Computed values

crystal  space group  system  method  remark  work function φ [eV]
(100) LaRhPtAl2 surface  P4/nmm, No. 129  slab thickness = 6.5 Å  PBEsol  -  3.92
(010) Hf2ZrIn3 surface  Cmmm, No. 65  slab thickness = 19.7 Å  SOGGA  -  3.89
NbSi  P213  (001) surface, 5.0 Å film  HSE12s+SOC  -  3.84
(001) SrCuO4 surface  P-1, No. 2  slab thickness = 18.4 Å  LDA+U  -  4.96
Sr2Ag6Sn  -  slab cut parallel to the (10-10) plane, approximately 10 Å thick, indexed in the ordered unit cell, with Li on the outermost Ag sites  vdW-DF-cx  -  1.81
(101) ordered Hf0.8Ti0.2Zn surface  P4/mmm, No. 123  slab thickness = 9.5 Å  HISS  -  4.01
(100) CaMgGa3 surface  I-4m2, No. 119  slab thickness = 4.2 Å  r²SCAN+D4  -  3.36
HfZr2Co3  P-3m1  (10-10) surface, 7.7 Å film  PBEsol  -  3.80
(100) ScAl2Si surface  I-4m2, No. 119  slab thickness = 3.9 Å  HSE06  -  3.94
(001) WRu2 surface  I4_1/amd, No. 141  slab thickness = 17.6 Å  rev-vdW-DF2  -  5.14
TaWN  P3m1  (11-20) surface, 4.6 Å film  r²SCAN  -  3.72
(100) CaPtSiGe2 surface  I4mm, No. 107  slab thickness = 17.4 Å  HSE06  -  4.16
MgNiSn2  Cmmm  (100) surface, 11.5 Å film  GAM  -  3.92
(001) V11Fe surface  Immm, No. 71  slab thickness = 12.4 Å  HSE06  -  5.00
WIr2Al  P4/mmm  (110) surface, 6.0 Å film  r²SCAN  -  4.92
SnBiSe  P3m1, No. 156  nanosheet, 2 ML  HISS+SOC  doubtful  3.62
(100) Ti2Te3 surface  C2/m, No. 12  slab thickness = 12.0 Å  MS-B86bl  -  4.25
(11-20) ZrTa3Al2C2 surface  P3m1, No. 156  slab thickness = 7.8 Å  vdW-DF3-opt2  -  3.81
(100) Th2Pd2In surface  P4/mbm, No. 127  slab thickness = 15.6 Å  HSE03  -  3.19
(110) NbPtSi surface  Pnma, No. 62  slab thickness = 8.2 Å  HSE06  -  4.37
(110) ordered In0.5Al0.5Bi surface  I-42d, No. 122  slab thickness = 7.0 Å  PBEsol  doubtful  4.46
(010) YbPtGe surface  Pnma, No. 62  slab thickness = 6.5 Å  HISS  -  3.92
(100) WRh surface  Pmma, No. 51  slab thickness = 13.2 Å  PBEsol  -  4.92
Mg5In2Sn2  -  (001) film, about 12 Å thick (on the ordered crystal's own axes), with Cd for the outermost In  HSE06  -  3.69